Calculated properties

According to MACE-MPA-0 (machine-learned potential), trigonal CdZn$_7$Te$_8$ (P3m1) has a K$_0$ of 45 GPa. At the SevenNet-l3i5 (machine-learned potential) level, tetragonal Pt$_3$Cu$_5$ (P4mm) shows a K$_0$ of 190 GPa. According to MACE-MPA-0 (machine-learned potential), orthorhombic Ti$_6$CrSb$_2$ (Amm2) (remark: doubtful: it relaxed to a cell whose proportions differ from the given one's by over 8%) has a K$_0$ of 114 GPa. At the PET-OMat-S (machine-learned potential) level, tetragonal HfTiIr$_4$Zn$_2$ (I$\bar{4}$m2) shows a K$_0$ of 209 GPa.